According to HSEsol, Zr3PdPt2Zn3In3 [Imm2] has a calculated bandgap energy of 0.00 eV.

At the DFT (PBEsol) level, TaNb3Pd4 [I4/mmm] shows a calculated bandgap energy of 0.00 eV.